At the r²SCAN+U level, Ba2NiRhO6 (#225) shows a pressure derivative of the band gap of 12.0 meV/GPa, a theoretical band-gap deformation potential dE_g/d ln V of -1.67 eV, a theoretical logarithmic volume derivative of the minimum direct bandgap of -2.18 eV, a fractional change in magnetic moment per fractional change in volume of 0.10 and a hydrostatic bulk modulus of 139 GPa.

According to r²SCAN+rVV10, C7H4AgNO2S2 (#14) has a pressure derivative of the band gap of -109 meV/GPa, a theoretical band-gap deformation potential dE_g/d ln V of 1.88 eV, a theoretical logarithmic volume derivative of the minimum direct bandgap of 2.30 eV and a hydrostatic bulk modulus of 17.3 GPa.

According to r²SCAN+U, Ca5Co3Si4O16 (P-1) has a pressure derivative of the band gap of -3.8 meV/GPa, a theoretical band-gap deformation potential dE_g/d ln V of 0.42 eV, a theoretical logarithmic volume derivative of the minimum direct bandgap of 1.05 eV, a fractional change in magnetic moment per fractional change in volume of -0.01 and a hydrostatic bulk modulus of 110 GPa.

At the r²SCAN level, Rb4Tc6S13 (#15) shows a pressure derivative of the band gap of 8.7 meV/GPa, a theoretical band-gap deformation potential dE_g/d ln V of -0.25 eV, a theoretical logarithmic volume derivative of the minimum direct bandgap of -0.31 eV and a hydrostatic bulk modulus of 28.2 GPa.

According to r²SCAN, SrLaScO4 (I4mm) has a pressure derivative of the band gap of -0.4 meV/GPa, a theoretical band-gap deformation potential dE_g/d ln V of 0.06 eV, a theoretical logarithmic volume derivative of the minimum direct bandgap of 0.31 eV and a hydrostatic bulk modulus of 138 GPa.

At the r²SCAN+U level, PbFe3(PO4)(SO4)(OH)6 (#160) shows a pressure derivative of the band gap of -17.1 meV/GPa, a theoretical band-gap deformation potential dE_g/d ln V of 1.23 eV, a theoretical logarithmic volume derivative of the minimum direct bandgap of 1.23 eV, a fractional change in magnetic moment per fractional change in volume of 0.05 and a hydrostatic bulk modulus of 71.7 GPa.

At the r²SCAN level, dicalcium ruthenate (#61) shows a pressure derivative of the band gap of -16.6 meV/GPa, a theoretical band-gap deformation potential dE_g/d ln V of 2.25 eV, a theoretical logarithmic volume derivative of the minimum direct bandgap of 1.70 eV, a fractional change in magnetic moment per fractional change in volume of 0.56 and a hydrostatic bulk modulus of 136 GPa.

According to r²SCAN, Ba3Sc2TeO9 (#186) has a pressure derivative of the band gap of 45.5 meV/GPa, a theoretical band-gap deformation potential dE_g/d ln V of -5.20 eV, a theoretical logarithmic volume derivative of the minimum direct bandgap of -5.20 eV and a hydrostatic bulk modulus of 114 GPa.

At the r²SCAN+U level, In3VO6 (#148) shows a pressure derivative of the band gap of 11.2 meV/GPa, a theoretical band-gap deformation potential dE_g/d ln V of -1.97 eV, a theoretical logarithmic volume derivative of the minimum direct bandgap of -2.27 eV, a fractional change in magnetic moment per fractional change in volume of 0.12 and a hydrostatic bulk modulus of 176 GPa.

At the r²SCAN+U level, MnP2O7 (P-1) shows a pressure derivative of the band gap of 69.0 meV/GPa, a theoretical band-gap deformation potential dE_g/d ln V of -5.10 eV, a theoretical logarithmic volume derivative of the minimum direct bandgap of -5.05 eV, a fractional change in magnetic moment per fractional change in volume of 0.19 and a hydrostatic bulk modulus of 74.0 GPa.

At the r²SCAN level, KYMo2O8 (#60) shows a pressure derivative of the band gap of -0.5 meV/GPa, a theoretical band-gap deformation potential dE_g/d ln V of 0.01 eV, a theoretical logarithmic volume derivative of the minimum direct bandgap of 0.01 eV and a hydrostatic bulk modulus of 30.2 GPa.

At the r²SCAN level, CdRhF6 (R-3) shows a pressure derivative of the band gap of -28.1 meV/GPa, a theoretical band-gap deformation potential dE_g/d ln V of 0.74 eV, a theoretical logarithmic volume derivative of the minimum direct bandgap of 0.78 eV, a fractional change in magnetic moment per fractional change in volume of 0.04 and a hydrostatic bulk modulus of 26.4 GPa.